Simulation summary

| Formula | System | Method | Remark | Mean internuclear distance r of the bonds taking part in the stretch [Å] |
|---|---|---|---|---|
| OH-terminated α-cristobalite SiO2(101) with 4.9 single Si-OH groups per nm² | band of the Hf-N stretch of NH2 bonded to Hf (mixed with the motion of the slab's own bonds; one mode per cell) at the reacting site after the step O-HfCl3* + NH3 → O-HfCl2(NH2)* + HCl (earlier: HfCl4 binds at O-H and loses Cl as HCl), 1.6 nm² cell | GGA-PBEsol | another conformer than in r2SCAN+rVV10; the product may have lower forms | 2.063 |